Calculated properties

crystal & space group & system & method & remark & result \\
\hline
LaYRuCu & F-43m & (110) surface, 9.8 Å film & vdW-DF3-opt1 & doubtful & density of states N(E) averaged over approximately EF ± 0.2 eV 0.694 states/eV per atom \\
Sc3GaAl2P6 & C222 & - & HSE & - & mean separation ⟨d⟩ between scandium and its 4 closest neighbors 2.660 Å \\